Calculated properties

AlMnPd6 (P4/mmm, no. 123) by HSE06 (remark: doubtful) => ΔH_f -0.6 eV per atom
Sc5Sb4S (I4/m, no. 87) by SOGGA => ΔH_f -1.1 eV per atom
BaOsPtO6 (P-31c, no. 163) by r2SCAN (remark: doubtful) => ΔH_f -1.4 eV per atom
HgAg4 (Immm, no. 71) by PBEsol => ΔH_f 0.0 eV per atom
Sc6Pd2Ga3Sn (I4mm, no. 107) by r2SCAN => ΔH_f -0.7 eV per atom
MoMnRuZn (F-43m, no. 216) by MACE-MPA-0 (machine-learned potential) => ΔH_f 0.0 eV per atom
Ca4HfZr3S12 (Pm, no. 6) by PBEsol => ΔH_f -1.8 eV per atom
Re5S2Se4Te4 (P3m1, no. 156) by BEEF-vdW (remark: doubtful: it includes the strain energy of another functional's geometry) => ΔH_f 0.1 eV per atom
ZnAuAlTe4 (I-4, no. 82) by PET-OMAD-S (machine-learned potential) => ΔH_f -0.1 eV per atom
CaAs4 (P21/c, no. 14) by PBEsol => ΔH_f -0.4 eV per atom
CdMg4S3Te2 (Imm2) by SCAN (remark: doubtful: it includes the strain energy of another functional's geometry) => ΔH_f -1.2 eV per atom
Ag2In4BiSbSe4 (C222, no. 21) by PET-MAD-S 1.6+D3(BJ) (machine-learned potential) => ΔH_f -0.3 eV per atom
MgHgZn2S3Se (Cm, no. 8) by r2SCAN+rVV10 => ΔH_f -0.9 eV per atom
In2IBr (C2/m, no. 12) by rev-vdW-DF2 => ΔH_f -0.6 eV per atom
Nb2Mo5 (C2/m, no. 12) by r2SCAN => ΔH_f -0.1 eV per atom
FePt6Au (P4/mmm, no. 123) by LDA => ΔH_f -0.1 eV per atom
Al6Se5S (P3m1, no. 156) by r2SCAN+D3(BJ) => ΔH_f -0.8 eV per atom
SrCaTi4O10 (P1, no. 1) by r2SCAN => ΔH_f -3.4 eV per atom
LiTiPb2O6 (I4/m) by MS2 (remark: doubtful: it includes the strain energy of another functional's geometry) => ΔH_f -1.7 eV per atom
MgAl2Se2S2 (P-4) by r2SCAN => ΔH_f -1.3 eV per atom
BaSrSc4O8 (P-31m) by r2SCAN => ΔH_f -3.5 eV per atom
ZrAl2 (I41/amd, no. 141) by PET-OMat-S (machine-learned potential) => ΔH_f -0.5 eV per atom; vs experimental value: ZrAl2 (P63/mmc): formation enthalpy = -40.8 kcal/mol, or -0.59 eV/atom (298 K)
TiZr2Ru4Ge2Si2 (Immm, no. 71) by r2SCAN+D3(BJ) => ΔH_f -0.7 eV per atom
IrPt8 (I4/mmm) by SCAN+rVV10 (remark: doubtful: it includes the strain energy of another functional's geometry) => ΔH_f 0.0 eV per atom